At the r2SCAN+SOC level, lutetium replacing scandium in Sc2SnAs (space group R-3m) (1 of 14 replaced) shows a density of states within about 0.4 eV of the Fermi level of 0.354 states/eV per atom.

According to HISS, Cs2TeCl4Br2 (space group I4/mmm) has an electron effective mass of 0.62 electron masses.

According to r2SCAN+rVV10, ruthenium replacing iridium (next to 4 Ir and 8 Nb) in Nb3Ir4Zn (space group P4/mmm) (1 of 16 replaced) has a density of states within about 0.4 eV of the Fermi level of 0.755 states/eV per atom.

At the DFT-PBEsol level, KO3I (100) (space group P2_1/m) (8.3 Å thick film) shows a mean distance to the nearest neighbour of 1.999 Å, a distance between the film's outermost nuclei of 7.891 Å and a shortest distance between two atoms of 1.801 Å.

At the DFT-PBEsol level, a neutral sulfur vacancy (site 2 of 3) in ordered ZnS0.5Se0.5 (space group Cm) (36-atom host supercell, chemical potentials taken from the elemental phases) shows a formation energy of 3.70 eV.

At the PET-OMat-S (machine-learned potential) level, the (001) surface of SrNiAl2 (space group Cmcm) (10.7 Å film) shows a surface energy of 1.07 J/m².

At the HISS level, Hf3GaN (110) (space group Cmcm) (6.4 Å thick film) shows a calculated band gap of 0.00 eV.

At the DFT-r2SCAN level, the (100) surface of Cd2HgSe2Te (space group Imm2) (11.0 Å film) shows an electron affinity of 4.38 eV.

At the DFT-r2SCAN level, tin replacing aluminum in Y3AlC3 (space group Pmma) (1 of 4 replaced) shows a lattice constant a of 7.088 Å, a lattice constant b of 3.581 Å, a lattice constant c of 10.00 Å, a mean distance from the doped site to its nearest neighbour of 2.230 Å and a change in volume per atom of 0.804 %.

According to DFT-r2SCAN, Ba2SbSnP (010) (space group P2_1/m) (6.9 Å thick film) has a surface energy of 0.48 J/m².

According to DFT-r2SCAN, a neutral Pt vacancy (site 1 of 3) in Mg4YPt5 (space group P4/mmm) (40-atom cell, from the pure elements) has a formation energy of 1.95 eV.

According to DFT-r2SCAN, a neutral palladium vacancy (site 3 of 3) in Ca2Pd4AlGe3 (space group P-4m2) (supercell of 30 atoms) has a mean outward shift of the defect site's first shell of neighbours of -0.119 Å and a largest shift of a host atom of 0.193 Å.